Li3Hf9N11 (space group P-3m1) was studied in r2SCAN, where its magnetic moment per atom equals 0.00 μB/atom.

V2TiLiF15 (space group P21, #4) was studied in r2SCAN+U+rVV10, where its magnetic moment per atom equals 0.00 μB/atom.

Within r2SCAN, Cu4ScY (space group F-43m, #216) is found to have a magnetic moment per atom of 0.00 μB/atom.

Within r2SCAN, Pd5TaTe2 (space group I4/mmm, #139) is found to have a magnetic moment per atom of 0.00 μB/atom.

Within r2SCAN+rVV10, NbGaSb (space group P4/nmm) is found to have a magnetic moment per atom of 0.00 μB/atom.

BeCdS2 (space group Pna21, #33) was studied in r2SCAN, where its magnetic moment per atom equals 0.00 μB/atom.

Hf2ON2 (space group Ibca, #73) was studied in r2SCAN, where its magnetic moment per atom equals 0.00 μB/atom.

Within r2SCANh, Mo5AgBa4O20 (space group P-1, #2) (remark: the magnetic order is undecided) is found to have a magnetic moment per atom of 0.00 μB/atom.

Within HSE06, Ga5NaO8 (space group P4332, #212) is found to have a magnetic moment per atom of 0.00 μB/atom.

Within r2SCAN, HgSr23Si8O40 (space group Pmm2, #25) is found to have a magnetic moment per atom of 0.00 μB/atom.

LaY(BO3)2 (space group P1) was studied in r2SCAN, where its magnetic moment per atom equals 0.00 μB/atom.

AlHg8SbSi2Te16 (space group P-4, #81) was studied in r2SCAN+rVV10, where its magnetic moment per atom equals 0.00 μB/atom.

Within r2SCAN, V7ScO19 (space group P63mc, #186) is found to have a magnetic moment per atom of 0.00 μB/atom.

Within HSE06, WMnYNaO6 (space group Pc, #7) is found to have a magnetic moment per atom of 0.00 μB/atom.

Within r2SCAN+rVV10, Sn3GeSe4 (space group Pm, #6) is found to have a magnetic moment per atom of 0.00 μB/atom.

Within r2SCAN, In7YO12 (space group R3, #146) is found to have a magnetic moment per atom of 0.00 μB/atom.